Calculated properties

gas-phase W(O)H2 fragmenting into WH2 and atomic oxygen | ωB97M-V//ωB97X-D3(BJ) (remark: not checked against measurements) | bond dissociation energy at 0 K 7.54 eV
the gas-phase dissociation WH⁺ → W⁺ + H | ωB97M-V//ωB97X-D3(BJ) (remark: not checked against measurements; includes a large, rough spin-orbit shift) | dissociation energy at 0 K 2.53 eV